Computed values

[PBEsol] K2UO4 in #139, (100) plane strained biaxially by +3%, remaining dimensions unchanged (remark: without LO-TO splitting): highest-frequency Γ mode without LO–TO splitting = 674 cm⁻¹
[EAM (force field)] Ta5WCo4 in P4/mmm (remark: without LO-TO splitting): highest-frequency Γ mode without LO–TO splitting = 224 cm⁻¹
[rVV10] C12H12S4 in #14, external pressure of 2 GPa (remark: doubtful: the cell isn't fully relaxed; without LO-TO splitting): highest-frequency Γ mode without LO–TO splitting = 3041 cm⁻¹
[MACE-MPA-0 (machine-learned potential)] Y5Ge2O12 in C2/m (remark: without LO-TO splitting): highest-frequency Γ mode without LO–TO splitting = 630 cm⁻¹
[PET-OMat-S (machine-learned potential)] Cd3SnSe4 in #121 (remark: without LO-TO splitting): highest-frequency Γ mode without LO–TO splitting = 162 cm⁻¹
[r²SCAN] NaNbO3 in #221, external pressure of 2 GPa (remark: without LO-TO splitting): highest-frequency Γ mode without LO–TO splitting = 552 cm⁻¹
[r²SCAN] MgAuSb in F-43m (remark: without LO-TO splitting): highest-frequency Γ mode without LO–TO splitting = 194 cm⁻¹
[MACE-MPA-0 (machine-learned potential)] Sc4SnBiTe2 in P2/m (remark: without LO-TO splitting): highest-frequency Γ mode without LO–TO splitting = 198 cm⁻¹
[PBEsol] Au3Sn in I4/mmm (remark: without LO-TO splitting): highest-frequency Γ mode without LO–TO splitting = 128 cm⁻¹
[SevenNet-l3i5 (machine-learned potential)] LiAlTi2O6 in Pmm2 (remark: doubtful: it relaxed to a cell whose proportions differ from the given one's by over 8%; without LO-TO splitting): highest-frequency Γ mode without LO–TO splitting = 926 cm⁻¹
[SevenNet-l3i5 (machine-learned potential)] MgZnS2 in P-4m2 (remark: without LO-TO splitting): highest-frequency Γ mode without LO–TO splitting = 339 cm⁻¹
[EAM (force field)] Co2Cu5Al in #166 (remark: without LO-TO splitting): highest-frequency Γ mode without LO–TO splitting = 288 cm⁻¹